Task: estimate the r2SCAN result for an O atom (bonded to 2 In and 2 Zn; 3.18 Å from the defect) at an O vacancy holding two H (charge +2; as one H on metal and a hydroxyl; the missing O was bonded to 2 In and 2 Zn; nearest metals Zn at 2.2 Å, In at 2.2 Å, Zn at 2.3 Å, In at 2.6 Å and In at 2.9 Å) in amorphous InZnO_x (In/Zn = 2/1) (remark: not checked against measurements; a learned potential made the glass; includes a lasting rearrangement of the glass; without the cell's charged background, about 0.2 eV higher per unit of positive charge; with the core hole its sign may differ).
Answer: O 1s BE shift (initial state only) vs. mean O BE of the defect-free film -0.09 eV and initial-state O 1s core-level shift (CLS) from the same atom's binding energy in the pristine structure -0.01 eV

Q: What does DD-r2SCAN give for an Au atom occupying a Ti lattice site in antiferrodistortive SrTiO3 (total magnetic moment 1 μB for q = 0 and 0 μB for q = -1) (remark: one charge is never the lowest (negative U); depends on the cell's size; may include a distortion of the host itself; such values missed their lab check)?
A: The emission bandwidth at 0 K for hole capture by a center of charge -1 is 0.48 eV.

Q: What does HSE06 (relaxed in HSE06) + transition-state theory with r2SCAN prefactors give for O vacancy in a-Ga2O3 (180-atom supercell, sample 2) (remark: a learned potential made the glass; not checked against measurements)?
A: The trap-limited defect diffusivity at 100 °C as log10(D in cm²/s), EF at the CBM, trapping in charge state 0 is -34.7.

Task: estimate the r2SCAN result for an In atom (with a share of the trapped electrons; neighbours O at 2.11, 2.13 and 2.18 Å; nearest metal In at 2.88 Å; 3.01 Å from the defect) at interstitial H (charge -1; as a hydroxyl; nearest metals Ga at 2.6 Å, In at 2.7 Å, In at 2.8 Å, In at 3.0 Å and In at 3.4 Å) in non-crystalline In–Ga–Zn oxide with [In]:[Ga]:[Zn] = 3:2:1 (remark: such values missed their lab check, which had only other elements; a learned potential made the glass; it may ionize in a larger cell; metals trap two of the electrons, and in HSE06 such forms are almost never as stable as charge +1).
Answer: ¹¹⁵In C_Q 158 MHz and EFG asymmetry parameter η 0.32

Q: What does r2SCAN on r2SCAN+rVV10 geometries give for a C atom (in C12H29N3Ta; bonded to 3 H and C; one of 7 alike) of the adsorbed product of the step N-H* + Ta(NtBu)(NEt2)3 → N-Ta(NtBu)(NEt2)2* + HNEt2 on Si3N4(0001) (β phase, NH2: 6.0 nm⁻², NH: 6.0 nm⁻²) (surface coverage 0.67 nm⁻²) (remark: the product may have lower forms)?
A: The Bader effective charge of carbon in the ground state is 0.01 e, the Bader charge of C with the core hole (hole charge included) is -1.11 e, the extra electrons in the adsorbate's Bader volumes with the core hole relative to the ground state (overestimate of charge transfer) is 0.10 and the spread of initial-state C 1s binding-energy shifts over like sites (maximum minus minimum) is 0.35 eV.

Q: What does PBEsol ΔSCF on r2SCAN+rVV10 geometries give for a C atom (bonded to 3 H and Al; one of 2 alike) of intact adsorbed AlMe2(OiPr) on bare Ge(100), with buckled dimers (p(2×2)) (coverage 0.78 per nm²) (remark: its lab check passed, but had no case like this)?
A: The C 1s core ionization energy (relative to the vacuum level of the surface with no adsorbate, calibrated using one experimental peak) is 288.03 eV.

Task: estimate the LAK on r2SCAN geometries result for an O atom (bonded to 2 Ga and 1 Zn; 2.70 Å from the defect) at interstitial H (charge -1; as H on metal; nearest metals Zn at 1.7 Å, Ga at 1.7 Å, Ga at 2.8 Å, Ga at 3.0 Å and Ga at 3.4 Å) in amorphous Ga-Zn oxide (Ga:Zn = 2:1) (remark: such values missed their lab check; a learned potential made the glass; usually not the lowest form at this charge).
Answer: electric quadrupole coupling constant C_Q of the O-17 nucleus 4.86 MHz

Task: estimate the r2SCAN+rVV10 result for the reaction Bi(CH3)3(g) → Bi(CH3)2* + CH3* (dissociative adsorption; Bi(CH3)2 goes to the P atom and CH3 to the In atom) at two bonded surface atoms (bare In and bare P) on clean InP(110) (1.47 nm² cell).
Answer: TS bond length of the new Bi-P bond 3.10 angstrom, TS bond length of the new C-In bond 2.29 angstrom and TS bond length of the scissile Bi-C bond 3.00 angstrom

Task: estimate the r2SCAN+rVV10 result for oxygen-deficient Y-doped rutile TiO2 (2 Ti-site Y and 1 O vacancy in 8 f.u.) (lowest arrangement found, (110) film clamped to the lattice of SnO2, space group Imm2) (remark: not checked against measurements; for one orientation of the dopants; the film keeps a shear from its dopants' order).
Answer: in-plane strain imposed via the basal lattice parameter (positive = tensile) 0.20 % and c-parameter misfit strain imposed on the film plane (+ tensile, − compressive) 2.05 %

Task: estimate the r2SCAN+rVV10 result for the isolated Pd adatom on Re(0001) at an A step (square microfacet).
Answer: ΔE(terrace → step foot) -1.013 eV

Task: estimate the r2SCAN+rVV10 on r2SCAN geometries result for one impact of a neutral 25 eV Ar atom on clean Si(100)-p(2×2) asymmetric-dimer surface after addition of 8.5 F/nm² (0° incidence (along the normal), aimed 0.1 Å from the top Si atom, passing an F 1.4 Å above the top at 0.78 Å and an Si at the top at 0.10 Å, slab temperature 0 K, at the time the force on the projectile peaks) (remark: not checked against measurements; one trajectory, not a mean).
Answer: potential energy change ΔE_pot from the resting slab and far-off projectile 7.41 eV

Task: estimate the r2SCAN+rVV10 result for a surface Hf atom (bonded to 6 O, and to O of the adsorbate; 1.6 Å below the adsorbate-free surface's top heavy atom) beside the adsorbed product of the step Ru(dmbd)(CO)3 → Ru(dmbd)(CO)2* + CO (dmbd = 2,3-dimethylbutadiene) on monoclinic HfO2(-111) hydroxylated to 2.3 bridged and 2.3 terminal OH groups/nm² (surface coverage 0.76 nm⁻²) (remark: the product may have lower forms).
Answer: Hf-O bond length (min) 2.04 angstrom, max. Hf-O bond distance 2.23 angstrom and Hf(surface)-O(adsorbate) bond distance 2.40 angstrom

Q: What does r2SCAN give for H_i defect in amorphous In-Mg oxide, cation ratio In:Mg = 5:1 (average of O sites with first-shell composition In2Mg2) (remark: a learned potential made the glass; not checked against measurements)?
A: The energy relative to the average O site, charge +1 is -0.19 eV.

Task: estimate the HSE06 ΔSCF on r2SCAN+rVV10 geometries result for an N atom (bonded to 2 C and Si, and to Ga of the surface) of intact adsorbed SiH3(NiPr2) on clean GaN(10-10) surface (surface coverage 1.01 nm⁻²) (remark: its lab check passed, but had no case like this; at best metastable, as a reacted form is lower).
Answer: N 1s core ionization energy (relative to the vacuum level of the surface with no adsorbate, calibrated using one experimental peak) 404.62 eV and XPS chemical shift of N 1s from the substrate component 2.84 eV

Task: estimate the harmonic transition-state theory on rev-vdW-DF2 result for the reaction Pt(CH3)3(Cp)* → Pt(CH2)(CH3)2(Cp)* + H* on Si-terminated PtSi(011) (axes b < a < c) precovered with 17.7 Pt per nm² (surface cell area 1.58 nm²) (remark: this method missed its lab check on clean surfaces' barriers; the barrier may be far too high, as the path may not begin at the reactant's lowest pose; may be too fast, as any rise to the separated fragments isn't counted).
Answer: base-10 logarithm of the reactive sticking coefficient at 300 °C 0.0

Q: What does HSE06 on r2SCAN geometries give for an extra La atom in amorphous SiOₓ with x = 1.75 (charge +1, mean over cells) (remark: not checked against measurements; the glass is a bond-switching model; a lower path may be missing)?
A: The ΔE‡ for 10 Å migration from the lowest-energy site is 2.94 eV.

Task: estimate the r2SCAN+rVV10//rev-vdW-DF2 result for HCOOH(a) → HCO(a) + OH(a) on Mo(321) precovered with 1.2 × 10¹⁴ C6H6/cm² (surface cell area 1.67 nm²) (remark: not checked against measurements).
Answer: reaction energy E_rxn, non-interacting separate adsorbates -1.83 eV

Q: What does r2SCAN+rVV10 give for the reaction O-H* + GaMe3 → O-GaMe2* + CH4 (first ligand exchange) on hydroxylated In2O3 (bixbyite) (111), 3.4 bridging OH/nm^2 (1.78 nm² surface cell) (remark: this method missed its lab check on barriers; a higher saddle may lie on the way)?
A: The activation energy from the adsorbed state is 0.94 eV, the transition state energy with respect to the isolated reactants is -0.60 eV, the backward barrier from an intermediate is 1.49 eV and the energetic span δE, max(Ej − Ei) with state j after state i, desorption included is 0.94 eV.

Q: What does r2SCAN give for a free-standing 0.45 nm thick (001) film of orthorhombic Cu3Al [Pmmn] (4 atomic planes, both surfaces mixed Al-Cu, terminating cut 0.77 Å above the next Cu plane, b longer than a) (remark: this method missed its lab check on elements' work functions)?
A: The work function Φ is 4.66 eV.

Q: What does r2SCAN give for a Si atom occupying a Zr lattice site adjacent to a Ge atom occupying a Zr lattice site in monoclinic ZrO2 (charge +1, C1 symmetry, local vibrational mode: the 3rd highest of 3) (remark: may lie within the host's longitudinal optical band)?
A: The kinetic energy distribution (KED) fraction for the Si atom in the defect is 0.37, the fraction of the mode's kinetic energy on an O atom 1.68 Å from the defect's Si (larger fraction of 2 such atoms) is 0.25, the fraction of the mode's kinetic energy on an O atom 1.68 Å from the defect's Si (smaller fraction of 2 such atoms) is 0.20 and the mode kinetic energy fraction on O at 1.64 Å from the defect's Si is 0.05.

Q: What does r2SCAN give for an O atom (bonded to 3 In and 1 Zn; to 4 In and 1 Zn without the defect; 3.37 Å from the defect) at an O vacancy (charge +2; the missing O was bonded to 3 In and 1 Zn; nearest metals In at 2.0 Å, Zn at 2.2 Å, In at 2.4 Å, In at 2.5 Å and In at 3.5 Å) in amorphous InZnO_x (In/Zn = 1/1) (remark: such values missed their lab check; a learned potential made the glass)?
A: The electric quadrupole coupling constant C_Q of the O-17 nucleus is -2.41 MHz and the EFG asymmetry parameter η is 0.74.

Task: estimate the r2SCAN+rVV10 result for the reaction Zr-O + NH3 → Zr-NH2 + H-O of one molecule with one Zr-O bond in a-ZrSiO4 (representative Zr–O bond of 2.24 Å, attacked Zr 6-coordinated by O, leaving O bonded to 1 Si and 2 Zr at 106° and 129° to the bond, transition state) (remark: a learned potential made the glass; other bonds change too; the attacked bond doesn't fully break).
Answer: imaginary-mode wavenumber with the rest of the host held rigid 577 cm-1, Zr–O distance (attacked atom to leaving atom) 3.25 angstrom, distance of the molecule's nitrogen atom from the attacked zirconium atom 2.34 angstrom, d(N_molecule–H_transferred) 1.73 angstrom and distance between the leaving O and the transferred H 0.98 angstrom

Q: What does HSE06 give for Te on As's site next to a vacancy of Ga in zinc-blende GaAs [F-43m] (in its lowest form at each charge) (remark: the spin is unsure; it may have changed its form)?
A: The (0/-1) transition level above the valence band maximum under -2% biaxial (001) in-plane strain, for the lowest-energy orientation is 0.188 eV.

Q: What does ωB97M-V//r2SCAN+rVV10 give for the ligand transfer F* + BCl3 → Cl* + BFCl2, which hands Cl to a top Mg atom (originally bonded to 5 F; already with 1 Cl in place of as many F) on MgF2(110) surface (1.58 nm² surface cell) (remark: r2SCAN+rVV10 missed its lab check on barriers; a lower path may exist; the product has a lower form)?
A: The highest overall barrier between any state and a later state, with the desorption step counted is 1.48 eV.